| crystal | symmetry | theory | remark | result |
|---|---|---|---|---|
| V4C2PS | No. 187 | PBEsol | - | incompressibility 233 GPa |
| Ta2Pd | No. 129 | PBEsol | - | incompressibility 217 GPa |
| SrAuGe3 | No. 107 | r2SCAN | without LO-TO splitting | maximum zone-center phonon frequency (no LO-TO splitting) 211 cm-1 |
| Ba2AuCu2 | No. 166 | PET-MAD-S 1.6 (machine-learned potential) | - | formation energy per atom -0.21 eV atom⁻¹ |